Q: What does RPBE on rescaled r2SCAN geometries give for a freestanding 0.45-nm-thick (112)-oriented thin film of TaAs (tantalum arsenide) in I4$_1$md, tetragonal (4 atomic layers, unlike faces with the top one Ta-terminated) (remark: not checked against measurements)?
A: The energy per atom relative to the bulk crystal at 0 K is 0.560 eV atom⁻¹ and the surface excess energy based on nominal area at 0 K is 1.14 J/m2.

Q: What does r2SCAN+rVV10//rev-vdW-DF2 give for the reaction RhCp(CO)* → Rh(CO)* + (Cp)* on Rh(211) (remark: the same calculation in rev-vdW-DF2 missed its lab check; the saddle has no imaginary mode on a rigid slab; the slab's lower magnetic state isn't used)?
A: The E$_a$ from the adsorbed reactant is 0.41 eV.

Task: estimate the RPBE//rev-vdW-DF2 result for the reaction N2* → 2 N* on Mo(110) precovered with 10.7 F per nm² (1.12 nm² cell) (remark: the layer rearranges into a higher form than its reference, and a lower one may exist; the layer has a lower arrangement that the search missed).
Answer: E$_a$ from the adsorbed reactant 0.82 eV and reverse activation energy relative to the separately adsorbed products 2.85 eV

Q: What does PBE0-D3(BJ) on r2SCAN+rVV10 geometries give for the reaction Si-C + HF → Si-F + H-C of one molecule with one Si-C bond in hydrogenated amorphous silicon carbonitride (SiCN:H) with 21% H (modelled as Si46N32C26H28) (at one 1.91 Å bond picked for a low product, with the attacked Si bonded to 2 N and 2 C, and the leaving C to 1 H and 3 Si at angles of 84°, 114° and 122° to the bond) (remark: barely checked against measurements; the glass is a bond-switching model; this glass's gap and easiest reactions may be those of defects; probably about 0.2 eV too low, to judge by coupled cluster on molecules)?
A: The transition-state energy relative to the gas-phase molecule and pristine glass is 0.82 eV and the E$_{act}$ with respect to the molecule's most favorable state next to the bond is 1.40 eV.